DFT results

- V(NMe2)4 adsorbed on α-cristobalite SiO2(101) with 4.9 single silanols per nm², coverage 0.61 per nm², reacted: VC8H26N4 (with H2 from the surface, on O): RPBE-D3//r²SCAN+rVV10 (remark: the same calculation in r2SCAN+rVV10 missed its lab check; other products may be lower) reactive adsorption energy relative to the gas-phase molecule (negative = exothermic) -1.94 eV
- AlMe3 adsorbed on fluorinated anatase TiO2(001), with 4.7 terminal F per nm², coverage 0.78 per nm², reacted: split into AlCH3 (on F and O) and C2H6 (unbound), 2 Al-C bonds opened and 1 C-C bond formed: HSE06-D3//r²SCAN+rVV10 (remark: not checked against measurements; electrons probably enter the slab's conduction band, so it's sensitive to the cell and method; the real surface's reconstruction is left out; counts from the monomer, though the vapour can be largely dimers; other products may be lower) reactive adsorption energy relative to the gas-phase molecule (negative = exothermic) -2.49 eV
- benzaldehyde adsorbed on Si0.5Ge0.5(100)-(2×1), with one H on each dimer atom, coverage 0.82 per nm², reacted: C7H7O (with H from the surface, on Si): HSE06-D3//r²SCAN+rVV10 (remark: not checked against measurements; one random arrangement of the alloy; other products may be lower) reactive adsorption energy relative to the gas-phase molecule (negative = exothermic) -1.89 eV
- GeH<sub>4</sub> on clean Pt(111), coverage 0.94 per nm², reacted: split into GeH (on Pt) and 3 × H (on Pt), 3 Ge-H bonds opened: rev-vdW-DF2 (remark: the same calculation in r2SCAN+rVV10 missed its lab check) reactive adsorption energy relative to the gas-phase molecule (negative = exothermic) -3.27 eV
- hydroxylated α-Al<sub>2</sub>O<sub>3</sub>(0001) (15.3 bridging OH per nm²) with adsorbed PCl<sub>3</sub>, coverage 0.73 per nm², reacted: split into PCl2 (on O) and HCl (with H from the surface, unbound), 1 P-Cl bond opened: RPBE-D3//r²SCAN+rVV10 (remark: not checked against measurements; other products may be lower) reactive adsorption energy relative to the gas-phase molecule (negative = exothermic) -0.99 eV
- SiH<sub>3</sub>(NiPr<sub>2</sub>) on clean Ru(0001), coverage 0.99 per nm², reacted: split into SiC6H14N (on Ru) and 3 × H (on Ru), 3 Si-H bonds opened: vdW-DF2 (remark: the same calculation in r2SCAN+rVV10 missed its lab check; other products may be lower) reactive adsorption energy relative to the gas-phase molecule (negative = exothermic) -2.52 eV
- AlMe2Cl on clean Cu<sub>2</sub>O(111), coverage 0.81 per nm², reacted: split into AlCH3Cl (on Cu and O) and CH3O (with O from the surface, unbound), 1 Al-C bond opened: ωB97M-V//r²SCAN+rVV10 (remark: not checked against measurements; counts from the monomer, though the vapour can be largely dimers; the surface is metastable, as it has a lower form; other products may be lower) reactive adsorption energy relative to the gas-phase molecule (negative = exothermic) -4.09 eV
- RuO<sub>4</sub> on clean W(110), coverage 0.88 per nm², reacted: split into Ru (on W) and 4 × O (on W), 4 Ru-O bonds opened: rev-vdW-DF2 (remark: the same calculation in r2SCAN+rVV10 missed its lab check; other products may be lower) reactive adsorption energy relative to the gas-phase molecule (negative = exothermic) -13.35 eV